First-principles data

polar orthorhombic (Pca21) HfO2 with Tb on 6.25% of the cation sites and compensating vacancies on 1.56% of the O sites (stress-free, one quasi-random Hf30Tb2O63 cell) was studied in r2SCAN+rVV10, where its effective coordination number around Tb equals 6.4, its mean bond length of terbium atoms equals 2.278 angstrom, its effective coordination number around Hf equals 6.7, its mean bond length of hafnium atoms equals 2.129 angstrom, its effective coordination number around O equals 3.4 and its mean bond length of oxygen atoms equals 2.133 angstrom.